Computed values

Formula & Space group & System & Theory & Result \\
\hline
cubic MgTm & Pm-3m, No. 221 & (110) facet, thickness t = 5.4 Å & DFT (LDA) & near-Fermi-level density of states (DOS, window half-width ≈ 0.2 eV) 8.671 states/eV per atom; spin polarisation of the electronic states near the Fermi level -91.88 %; maximum atom-resolved spin moment 1.160 Bohr magnetons \\
Sc2InAlN4 & Cmmm & neutral N vacancy (next to 2 Al, 2 In and 2 Sc), 48-atom cell, from the pure elements & SevenNet-0+D3(BJ) (machine-learned potential) & defect formation enthalpy ΔHf 2.50 eV \\